Computed values

crystal; space group; system; method; remark; segregation energy to the dislocation, sign chosen so that positive means attraction [eV]
Ta; Im-3m; Cu on Ta's site at the 1/2⟨111⟩ edge dislocation, Burgers vector 1/2⟨111⟩, line along ⟨112⟩, glide plane (110), one defect per 8.0 Å of line; RPBE on PBEsol geometries; the same calculation in r2SCAN missed its lab check; 0.68
aluminum (Al); Fm-3m, no. 225; 1/2⟨110⟩ edge dislocation with an N interstitial, b = 1/2⟨110⟩, line direction ⟨112⟩, slip plane (111), defect spacing of 9.8 Å along the line; RPBE on PBEsol geometries; the same calculation in r2SCAN missed its lab check; 0.32